compound  case  functional  remark  integrated IR absorption intensity per cell, polarised along the surface normal [km/mol]
OSiMe3/OH-terminated a-SiO2 (2.1 and 2.1 groups/nm², respectively)  band of the antisymmetric Si-O stretch of O bonded to two Si (the highest in wavenumber of 3 such; one mode per cell), cell area 1.5 nm²  r²SCAN+rVV10  not checked against measurements; one small patch, and a learned potential made the glass  320
hydrogen-terminated Si(001) 2×1 surface  band of the Ge-H stretch of GeH2 bonded to two Si (the higher in wavenumber of 2 such; one mode per cell) at the reacting site before the step H* + H* → H2(g) (with one atom from each of two neighbouring top atoms that aren't dimerised (SiH-H and GeH-H); each site atom also has an outer H), cell area 2.4 nm²  r²SCAN+rVV10  not checked against measurements; this method's intensities are noisy on Si and Ge, and weak ones by twofold or more  9.4